(001) silicon with HfO2 over an interlayer of SiO2, O atom (bonded to 3 Hf at 1.97 to 2.08 Å; 3.0 Å from the defect's centre; 0.6 Å into the amorphous HfO2 from the SiO2/HfO2 interface nearest the channel's upper face) at an O vacancy (charge +2; 1.6 Å into the amorphous HfO2 from the SiO2/HfO2 interface nearest the channel's upper face) in a stack by PBEsol ΔSCF on HSE06 geometries (remark: atoms' shifts narrowly missed their lab check; one small model of the interface; includes a wider rearrangement of the stack; atoms move off their sites; the defect has rebonded away from its first site; a final state kept from drawing electrons into an empty level; includes this model's interface dipole; not converged with the cell's size) → core-level O 1s binding-energy shift (relative to the mean line inside the amorphous SiO2 on the channel's upper face without the defect) -0.80 eV, initial-state part of the O 1s shift (relative to the mean line inside the amorphous SiO2 on the channel's upper face without the defect) 0.21 eV
low-cristobalite SiO2(101) with surface Si–CH3 species at an areal density of 4.9 nm⁻², O atom (in O4Ru; bonded to Ru; one of 2 alike) of reacted RuO4 (turned into CH3O4Ru (with CH3 from the slab, on Si)), coverage 0.61 per nm² by r2SCAN ΔSCF on r2SCAN+rVV10 geometries (remark: not checked against measurements; other products may be lower; less sure, as electrons probably drifted into a level that the hole pulls down) → core-level O 1s binding-energy shift (relative to O bonded to Ru in gaseous RuO4) -2.39 eV, final-state (screening) part of the O 1s shift (relative to O bonded to Ru in gaseous RuO4) -1.37 eV
p(2×1)-O/W(110) (0.5 ML, threefold hollow), O atom (bonded to 3 W of the surface) of reacted HCOOH (split into CH2O (on W) and O (on W)), coverage 0.88 per nm² by PBEsol ΔSCF on r2SCAN+rVV10 geometries (remark: not checked against measurements; other products may be lower) → core-level O 1s binding-energy shift (relative to O bonded to C in gaseous HCOOH, after adding the adsorbate-free surface's work function) -3.23 eV
amorphous In-Zn-O with In:Zn = 2:1, O atom (neighbours In at 2.10 Å (which has 3 O), In at 2.10 Å (5 O), In at 2.24 Å (6 O); 2.3 Å from the defect) at an O vacancy (charge 0; the missing O was bonded to 4 In; nearest metals In at 1.4 Å, In at 2.0 Å, In at 2.4 Å, In at 2.8 Å and Zn at 3.7 Å) by r2SCAN ΔSCF (remark: not checked against measurements; a learned potential made the glass) → core-level O 1s binding-energy shift (relative to its element's mean in the defect-free film) -0.16 eV
amorphous InGaZnO4 (cooled at 3 K/ps), O atom (neighbours Ga at 1.90 Å (which has 4 O), Ga at 1.91 Å (4 O), In at 2.31 Å (7 O), In at 2.63 Å (5 O); 2.82 Å from the defect) at an O vacancy holding two H (charge 0; as two H on metals; the missing O was bonded to 2 In and 2 Zn; nearest metals In at 2.0 Å, Zn at 2.0 Å, Zn at 2.2 Å, In at 2.7 Å and Ga at 3.3 Å) by LAK ΔSCF on r2SCAN geometries (remark: not checked against measurements; a learned potential made the glass) → core-level O 1s binding-energy shift (relative to its element's mean in the defect-free film) 0.29 eV
amorphous In2O3, O atom (neighbours In at 2.07 Å (which has 5 O), In at 2.19 Å (5 O), In at 2.24 Å (5 O), In at 2.46 Å (6 O); 2.88 Å from the defect) at an O vacancy holding one H (charge +1; as H on metal; the missing O was bonded to 4 In; nearest metals In at 2.2 Å, In at 2.3 Å, In at 2.3 Å, In at 2.6 Å and In at 3.9 Å) by HSE06 ΔSCF on r2SCAN geometries (remark: not checked against measurements; a learned potential made the glass; without the cell's charged background, about 0.2 eV higher per unit of positive charge) → core-level O 1s binding-energy shift (relative to its element's mean in the defect-free film) 0.33 eV
bare, unpassivated (001) surface of the C54 polymorph of TiSi2, O atom (bonded to C and Ti; one of 2 alike) of intact adsorbed Ti(OiPr)4, coverage 0.64 per nm² by r2SCAN ΔSCF on r2SCAN+rVV10 geometries (remark: not checked against measurements; the thin slab distorts; the surface is metastable, as it has a lower form) → core-level O 1s binding-energy shift (relative to O bonded to C and Ti in gaseous Ti(OiPr)4, after adding the adsorbate-free surface's work function) -1.74 eV, initial-state part of the O 1s shift (relative to O bonded to C and Ti in gaseous Ti(OiPr)4, after adding the adsorbate-free surface's work function) 0.22 eV, final-state (screening) part of the O 1s shift (relative to O bonded to C and Ti in gaseous Ti(OiPr)4, after adding the adsorbate-free surface's work function) -1.96 eV
amorphous oxide with a metal composition of In:Ga:Zn = 2:1:1, O atom (neighbours Ga at 1.84 Å (which has 4 O), In at 2.15 Å (5 O), In at 2.16 Å (6 O); 3.11 Å from the defect) at an O vacancy with one H 2.1 Å away (charge -1; as H on metal; the missing O was bonded to 2 In and 1 Ga; the metals nearest to the vacant site are Ga at 1.5 Å, In at 1.7 Å, In at 2.3 Å, Ga at 3.8 Å and In at 3.9 Å) by r2SCAN ΔSCF (remark: not checked against measurements; a learned potential made the glass; metals trap two of the electrons, and in HSE06 such forms are almost never as stable as charge +1; without the cell's charged background, about 0.2 eV higher per unit of positive charge) → core-level O 1s binding-energy shift (relative to its element's mean in the defect-free film) -0.23 eV
atomistic model 2 of the all-amorphous SiO2-on-InGaZnO4 stack, O atom (bonded to 2 Ga at 1.96 to 2.09 Å, 1 Zn at 1.98 Å and 1 In at 2.08 Å; 2.5 Å from the defect's centre; 3.4 Å into the amorphous InGaZnO4 from the interface) at an O vacancy with 2 N in place of 2 O beside it (charge 0; 2.6 Å into the amorphous InGaZnO4 from the interface) in a stack by HSE06 ΔSCF (remark: atoms' shifts narrowly missed their lab check; one small model of the interface; includes a wider rearrangement of the stack; atoms move off their sites) → core-level O 1s binding-energy shift (relative to the same atom without the defect) 0.43 eV
amorphous oxide with a metal composition of In:Ga:Zn = 2:1:3, O atom (of a hydroxyl; neighbours Zn at 2.02 Å (which has 5 O), In at 2.17 Å (6 O), Zn at 2.18 Å (5 O); H at 0.981 Å; 0.98 Å from the defect) at interstitial H (charge +1; as a hydroxyl; nearest metals Zn at 2.4 Å, Ga at 2.4 Å, In at 2.4 Å, Zn at 2.6 Å and In at 2.7 Å) by r2SCAN ΔSCF (remark: a learned potential made the glass; includes a lasting rearrangement of the glass; without the cell's charged background, about 0.2 eV higher per unit of positive charge) → core-level O 1s binding-energy shift (relative to its element's mean in the defect-free film) 1.34 eV
pristine NiAl(110), O atom (bonded to H and C, and to Al of the surface) of intact adsorbed phenol, coverage 1.08 per nm² by PBEsol ΔSCF on r2SCAN+rVV10 geometries (remark: not checked against measurements) → core-level O 1s binding-energy shift (relative to O bonded to H and C in gaseous phenol, after adding the adsorbate-free surface's work function) -0.75 eV
amorphous In-Zn-O with In:Zn = 1:5, O atom (neighbours Zn at 1.89 Å (which has 4 O), Zn at 1.97 Å (4 O), Zn at 1.98 Å (4 O), Zn at 2.05 Å (4 O)), defect-free, quenched sample 5 by LAK ΔSCF on r2SCAN geometries (remark: not checked against measurements; a learned potential made the glass) → core-level O 1s binding-energy shift (relative to its element's mean in the defect-free film) 0.13 eV
amorphous Al2O3 on the (-201) surface of β-Ga2O3, O atom (bonded to 3 Ga at 1.83 to 1.93 Å; 5.0 Å from the defect's centre; 5.7 Å into the β-Ga2O3 from the interface) at an O vacancy with added 2 H (charge +2; 2.4 Å into the β-Ga2O3 from the interface) in a stack by r2SCAN ΔSCF on HSE06 geometries (remark: atoms' shifts narrowly missed their lab check; one small model of the interface; the glass has partly ordered) → core-level O 1s binding-energy shift (relative to the same atom without the defect) 0.46 eV
pristine hexagonal La2O3(0001), surface O atom (bonded to 3 La, and to Si of the adsorbate; 0.6 Å above the adsorbate-free surface's top heavy atom) beside reacted SiHCl3 (split into Cl2HSi (on La and O) and Cl (on La)), coverage 0.83 per nm² by HSE06 ΔSCF on r2SCAN+rVV10 geometries (remark: its lab check passed, but had no case like this; the substrate's O line converged slowly; other products may be lower; a little less sure, as it converged slowly) → core-level O 1s binding-energy shift (relative to the substrate's own line) 2.69 eV
amorphous Al2O3 between Mo(110) electrodes with 6.2 more O per nm², O atom (bonded to 4 Al at 1.84 to 2.08 Å; 2.5 Å from the defect's centre; 4.4 Å into the amorphous Al2O3 from the electrode's outer plane) at an O vacancy (3.7 Å into the amorphous Al2O3 from the electrode's outer plane) in a stack by PBEsol ΔSCF on r2SCAN geometries (remark: atoms' shifts narrowly missed their lab check; one small model of the interface; the stack has a lower, rebuilt form; the shift's zero is unsure by a few tenths of an eV) → core-level O 1s binding-energy shift (relative to the mean line 3 to 5.5 Å from the metal in the amorphous Al2O3 without the defect) 1.16 eV, initial-state part of the O 1s shift (relative to the mean line 3 to 5.5 Å from the metal in the amorphous Al2O3 without the defect) 1.40 eV, final-state (screening) part of the O 1s shift (relative to the mean line 3 to 5.5 Å from the metal in the amorphous Al2O3 without the defect) -0.24 eV
amorphous In-Ga-O with In:Ga = 1:5, O atom (neighbours Ga at 1.83 Å (which has 4 O), Ga at 1.86 Å (4 O), Ga at 1.93 Å (4 O); 2.45 Å from the defect) at interstitial H (charge -1; as H on metal; nearest metals Ga at 1.7 Å, Ga at 1.8 Å, Ga at 2.7 Å, Ga at 3.2 Å and Ga at 3.2 Å) by r2SCAN ΔSCF (remark: not checked against measurements; a learned potential made the glass; usually not the lowest form at this charge; without the cell's charged background, about 0.2 eV higher per unit of positive charge) → core-level O 1s binding-energy shift (relative to its element's mean in the defect-free film) 0.15 eV